Computed values

Q: What does r2SCAN with semicore states give for a Zn atom (bonded to 4 O at 1.90 to 2.05 Å) in amorphous InGaZnO<sub>4</sub> (a-InGaZnO<sub>4</sub>) (quenched structure 3, no defects) (remark: such values missed their lab check; a learned potential made the glass)?
A: The ⁶⁷Zn C_Q is 21.7 MHz.

Task: estimate the DFT-r2SCAN result for a Zn atom (bonded to 3 O; to 4 O without the defect; 1.99 Å from the defect) at an O vacancy holding one H (charge -1; as H on metal; the missing O was bonded to 2 In and 1 Zn; nearest metals Ga at 1.1 Å, Zn at 1.8 Å, Zn at 2.0 Å, In at 3.3 Å and Zn at 3.4 Å) in In-Ga-Zn oxide (amorphous, 3:1:1 metal atomic ratio) (remark: such values missed their lab check; a learned potential made the glass; it may ionize in a larger cell; metals trap two of the electrons, and in HSE06 such forms are almost never as stable as charge +1).
Answer: ⁶⁷Zn C_Q 36.2 MHz and EFG asymmetry parameter η 0.77

Task: estimate the LAK on r2SCAN geometries result for a Zn atom (bonded to 4 O at 1.96 to 2.03 Å) in amorphous In-Ga-Zn oxide (In:Ga:Zn = 1:3:2) (defect-free, quenched sample 4) (remark: such values missed their lab check; a learned potential made the glass).
Answer: ⁶⁷Zn C_Q 18.2 MHz

Task: estimate the HSE06 on r2SCAN geometries result for a Zn atom (bonded to 4 O; 3.88 Å from the defect) at interstitial H (charge -1; as H on metal; nearest metals Zn at 1.7 Å, Zn at 1.7 Å, In at 2.8 Å, Ga at 3.0 Å and Zn at 3.4 Å) in In-Ga-Zn oxide (amorphous, 1:1:4 metal atomic ratio) (remark: such values missed their lab check; a learned potential made the glass; usually not the lowest form at this charge; the sign means little, as η is near 1).
Answer: ⁶⁷Zn C_Q 20.4 MHz